DFT results

Rb₂GeSe₂O₈ in R-3m by SevenNet-l3i5 (machine-learned potential) (remark: without LO-TO splitting) -> highest Γ-point phonon frequency 918 1/cm